DFT results

Within r2SCAN+rVV10//rev-vdW-DF2, the reaction CNH* → CN* + H* on Mo(111) (remark: the same calculation in rev-vdW-DF2 missed its lab check) is found to have an activation barrier relative to the adsorbed reactant of 0.88 eV.
Within r2SCAN+rVV10//rev-vdW-DF2, *H2O → *OH + *H on Ru(10-15) predosed with oxygen to 8.9 atoms nm⁻² (1.35 nm² of surface per periodic cell) (remark: the same calculation in rev-vdW-DF2 missed its lab check on clean surfaces' barriers; the layer rearranges into a higher form than its reference, and a lower one may exist; the search may have missed a lower arrangement of the layer) is found to have an activation barrier relative to the adsorbed reactant of 1.49 eV, an ETS − E(separately adsorbed products) of 1.08 eV, a transition-state level on the energy profile, with the gas-phase reactant as zero of 0.41 eV and a change in transition-state energy from the clean surface, with both energies relative to the gas of 0.86 eV.
the H-transfer step from adsorbed CH3C(C)CH to the Ir(111) surface, CH3C(C)CH* → CH3C(C)C* + H* was studied in RPBE//rev-vdW-DF2, where its activation barrier relative to the adsorbed reactant equals 0.92 eV.
Within RPBE//rev-vdW-DF2, Rh(CO)* dissociation into Rh* and CO* on O-precovered Rh(111) (7.9 O/nm²) (1.01 nm² of surface per periodic cell) (remark: the layer rearranges into a higher form than its reference, and a lower one may exist; the search may have missed a lower arrangement of the layer) is found to have an activation barrier relative to the adsorbed reactant of 0.93 eV, an ETS − E(separately adsorbed products) of 0.81 eV and a change in transition-state energy from the clean surface, with both energies relative to the gas of 1.49 eV.
the reaction SiN(CH3)2* → N(CH3)2* + Si* on Si/Ti-terminated C54-TiSi2(131) (axes a < b < c) was studied in rev-vdW-DF2 (remark: this method missed its lab check), where its activation barrier relative to the adsorbed reactant equals 0.33 eV.
the reaction CN* → C* + N* on Si-terminated tetragonal MoSi2(112) was studied in optB88-vdW//rev-vdW-DF2 (remark: the same calculation in rev-vdW-DF2 missed its lab check; the surface itself rearranges; a much lower path may exist), where its activation barrier relative to the adsorbed reactant equals 1.85 eV.
Within r2SCAN+rVV10//rev-vdW-DF2, the reaction Mo((CH3)3CNH)((CH3)3CN)(NH)* → Mo((CH3)3CNH2)((CH3)3CN)N* on Mo/N-terminated β-Mo2N(001) (remark: the same calculation in rev-vdW-DF2 missed its lab check) is found to have an activation barrier relative to the adsorbed reactant of 2.08 eV.